Task: estimate the r2SCAN result for orthorhombic B4Fe (remark: the magnetic order is undecided).
Answer: largest atomic magnetic moment 0.14 μB, volume magnetization μ0M 0.06 T, magnitude of the spin polarisation P at the Fermi energy 58 % and energy change from FM to the most stable non-FM ordering 2 meV per magnetic atom

Q: What does r2SCAN give for the (131) surface of Zr3TlO (Cmcm)?
A: The specific surface energy is 1.52 J/m².

Task: estimate the a fit to the RPA's screening (on r2SCAN's bands) result for orthorhombic Ba2InTe5Y (Cmc21).
Answer: range-separation parameter 1.15 Å⁻¹

Task: estimate the r2SCANh result for tetragonal ordered Mg0.5Zn0.5SiP2 (I-4).
Answer: theoretical direct band gap 2.07 eV, crystal density 2.82 g/cm^3 and ΔE vs. competing phases 16 meV atom⁻¹

Q: What does Boltzmann equation in r2SCAN give for orthorhombic AsMg2N3 (Cmc21)?
A: The relative coherence contribution to the lattice thermal conductivity at 300 K (BTE, r2SCAN) is 0.62 %, the r2SCAN Boltzmann-transport lattice thermal conductivity anisotropy (highest/lowest direction) at 300 K is 1.24, the lattice thermal conductivity along the least conductive direction at 300 K (BTE, r2SCAN) is 39.51 W/(m·K), the mean fractional phonon linewidth at T = 300 K from r²SCAN Boltzmann transport calculations is 0.62 %, the Tr(κL)/3 at 300 K from DFT (r2SCAN) and the Boltzmann transport equation is 43.24 W/(m·K) and the average lattice thermal conductivity at 300 K for a grain size of 20 nm (r2SCAN) is 10.43 W/(m·K).

Task: estimate the PBEsol result for orthorhombic Ge2Sc (Cmcm).
Answer: V/N 17.8 Å3/atom

Task: estimate the HSE06 result for Cu3VTe3Se (R3m).
Answer: V/N 25.7 Å3/atom

Task: estimate the r2SCAN result for Ti6N (P-31m).
Answer: r2SCAN resistivity of a square wire of width 8 nm at 300 K, including any spin-orbit correction 87.1 μΩ·cm, electron transport relaxation time τtr at 300 K (Drude model, r2SCAN, incl. any SOC correction) 10.1 fs, phonon contribution to the electrical resistivity at 77 K (Ziman formula) 9.75 μΩ·cm, plasma frequency (r2SCAN, with any SOC correction) 2.25 eV, temperature coefficient of the phonon-limited resistivity at 300 K (r2SCAN, with any spin-orbit correction) 0.392 % per K and resistivity anisotropy ρ_max/ρ_min (r2SCAN, with any spin-orbit correction) 1.67

Q: What does r2SCAN+U give for the (011) surface of PbCuAsO4 (P-1)?
A: The specific surface energy is 0.30 J/m².

Q: What does r2SCAN+U give for cubic BiCu7O12 (Im-3)?
A: The lowest zone-center optical phonon frequency is 54 cm-1.

Task: estimate the r2SCAN's bands fitted to HSE06's (with spin-orbit coupling) result for NaInCl3 (R3).
Answer: bandgap of the input band structure (HSE06 with SOC) 3.46 eV

Task: estimate the r2SCAN result for tetragonal AlIn2Zr3 (P4/mmm).
Answer: crystal density 6.98 g/cm^3, ΔE vs. competing phases 18 meV atom⁻¹, crystal binding energy relative to isolated atoms 4.70 eV atom⁻¹ and DOS(EF) 0.61 per eV per atom

Task: estimate the r2SCAN result for the (100) surface plane of orthorhombic BiK2Sn (Pbcm).
Answer: specific surface energy 0.30 J/m²

Task: estimate the r2SCAN+U, with HSE06's ε∞ result for monoclinic Mg4O5V (C2/m).
Answer: highest phonon frequency at Γ with the non-analytical term correction 708 cm-1 and dielectric factor 1/ε∞ − 1/ε0 in the Fröhlich coupling 0.191

Task: estimate the r2SCAN result for orthorhombic Cu2SnY2 (Cmmm).
Answer: E_form -0.51 eV atom⁻¹

Task: estimate the r2SCAN+U result for rhombohedral Ni7O21Sr9 (R-3c).
Answer: E_form -2.07 eV atom⁻¹